formula, space group, case, method, remark, result, measured
Sn2CdBeAs4, "I-4, tetragonal", -, DFT-HSE06, -, calculated widest gap near the Fermi level 0.817 eV; calculated gap between filled and empty levels 0.817 eV, -
NbW3, P42/mmc, "neutral W vacancy (12-fold site), 32-atom cell, Nb-rich", BEEF-vdW, doubtful: it includes the strain energy of another functional's geometry, formation energy 3.6 eV, -
TaSc2C2, "C2/c, monoclinic", -, DFT-r2SCAN, -, formation energy -0.8 eV per atom, -
Cd3Se2Te, "Cc, monoclinic", "(0 1 0)-oriented surface, 3.8 Å thick film", DFT-PBEsol, -, electron affinity 3.8 eV, -
InY4S2, "P21/m, monoclinic", "neutral native yttrium interstitial (Y_i), 28-atom supercell, referenced to the pure elements", vdW-DF-cx, doubtful: it includes the strain energy of another functional's geometry, formation energy 3.1 eV, -
KGeTe3, "P-1, triclinic", "(0 0 1)-oriented surface, 19.6 Å thick film", N12, doubtful: it includes the strain energy of another functional's geometry, surface energy 0.2 J/m², -
Ga5InSe2S4, "Cm, monoclinic", "atomically thin sheet, 1L", r2SCAN+D3(BJ), doubtful, hole mass (harmonic mean over directions) 2.700 m_e, -
Ga4BNP4, "Cm, monoclinic", "(0 1 0)-oriented surface, 7.2 Å thick film", HSE03, -, calculated smallest direct gap 1.716 eV, -
In2Ag3Au4, "C2/m, monoclinic", -, DFT-r2SCAN, -, bulk modulus 112 GPa, -
CoHfSi3, "Cmmm, orthorhombic", "(1 0 0)-oriented surface, 3.8 Å thick film", SevenNet-l3i5 (machine-learned potential), -, surface energy 1.7 J/m², -
CdI2-type SiS2, P-3m1, "Sn substituting for S, 1 in 48", DFT (LDA), doubtful: it includes the strain energy of another functional's geometry, substitution energy 3.5 eV, -
Chevrel-phase Mo3S4, -, "oxygen dopant on a sulfur site (OS) (4-fold site), 1 in every 16 substituted", DFT-HSE06, doubtful: the cell isn't fully relaxed, calculated widest gap near the Fermi level 0.485 eV; calculated gap between filled and empty levels 0.000 eV, "undoped Mo3S4 (Mo6PbS8 type, R-3): band gap = 0 eV (a metal, no gap)"